Computed values

Formula; Space group; Case; Method; Remark; Surface energy γ [J m⁻²]
(001) Ruddlesden–Popper SnCs₂I₂Cl₂ surface; I4/mmm; -; r²SCAN+rVV10; -; 0.12
(221) cubic Ir₂TaLi surface; Fm3̄m; -; r2SCAN; -; 2.82
(0001) trigonal InPd₈B surface; P3m1; -; r2SCAN; -; 1.31
(101) orthorhombic Zn₂SiS₄ surface; Pnma; -; r²SCAN+rVV10; -; 0.54
(311) cubic Bi₂Ca₄Se surface; Fd3̄m; -; r2SCAN; -; 0.54
(001) triclinic Na₂Sr₄O₁₀ surface; P1̄; -; r2SCAN; -; 0.36
(010) monoclinic SnCaCs₂I₆ surface; P2₁/c; -; r²SCAN+rVV10; perhaps lowered by a distortion; 0.22
(112) tetragonal Ir₂ZrHfSb₂ surface; P4̄m2; -; r2SCAN; -; 1.78
(011) orthorhombic GaSr₃O surface; Imma; -; r2SCAN; -; 0.74
(112̄0) trigonal Al₄Hg₃Li₆SiS₁₄ surface; P3; -; r2SCAN; -; 0.38
orthorhombic rhodium vanadate (RhVO₄); Cmcm; (010)-oriented surface; r²SCAN+U; -; 1.26
(012) monoclinic SnPbK₂Br₂Cl₄ surface; P2₁/c; -; r²SCAN+rVV10; -; 0.25
(211) chalcopyrite zinc tin nitride surface; I4̄2d; -; r2SCAN; may be polar; 1.86
Na3TaSe4; I-43m; (110) surface; r²SCAN+rVV10; -; 0.32
(110) body-centered cubic francium surface; -; -; r²SCAN+rVV10; -; 0.09
Ag2CdGeS4; Pmn21; (010) surface; r²SCAN+rVV10; -; 0.33